First-principles data

At the r2SCAN+rVV10 with HSE06 band edges level, Fm-3m Ag(100) on Cmcm DyCl3(010) (remark: this method failed a lab check: a barrier's change between two metals on one substrate; 4f levels left out) shows an n-SBH of 0.31 eV and a p-SBH of 4.48 eV.